DFT results

| compound | system | method | remark | result |
|---|---|---|---|---|
| 3-atom magnesium nucleus on the clean distorted cubic TaN(100) surface | minimum-energy surface-parallel geometry | PBEsol | a soft, vacancy-free slab, unlike the real crystal | minimum Mg–Mg distance within the cluster 3.08 Å; closest contact with a surface N atom 2.15 Å; net spin magnetisation of the cluster by Hirshfeld partitioning 0.0 μ_B; cluster–support adhesion energy, E_adh (gas-phase cluster fixed in the adsorbed geometry as reference, positive for binding) 4.56 eV |
| Mg_6/graphene | minimum-energy surface-parallel geometry | r2SCAN+rVV10 | the flat form may be barely stable, or a saddle | minimum Mg–Mg distance within the cluster 3.03 Å; closest contact with a surface C atom 3.10 Å; overall charge state of the cluster from Bader charge analysis 1.19 e; net spin magnetisation of the cluster by Hirshfeld partitioning 1.0 μ_B; cluster–support adhesion energy, E_adh (gas-phase cluster fixed in the adsorbed geometry as reference, positive for binding) 1.34 eV |
| magnesium cluster (n = 2) on a bare alpha-phase Al2O3(0001) substrate | minimum-energy surface-parallel geometry | r2SCAN+rVV10 | - | minimum Mg–Mg distance within the cluster 3.08 Å; closest contact with a surface O atom 2.04 Å; overall charge state of the cluster from Bader charge analysis 2.68 e; net spin magnetisation of the cluster by Hirshfeld partitioning 0.4 μ_B; cluster–support adhesion energy, E_adh (gas-phase cluster fixed in the adsorbed geometry as reference, positive for binding) 3.07 eV |
| 4-atom Mg cluster on the W(110) surface | minimum-energy surface-parallel geometry | r2SCAN+rVV10 | - | minimum Mg–Mg distance within the cluster 3.08 Å; closest contact with a surface W atom 2.76 Å; overall charge state of the cluster from Bader charge analysis 4.61 e; net spin magnetisation of the cluster by Hirshfeld partitioning 0.0 μ_B; cluster–support adhesion energy, E_adh (gas-phase cluster fixed in the adsorbed geometry as reference, positive for binding) 9.02 eV |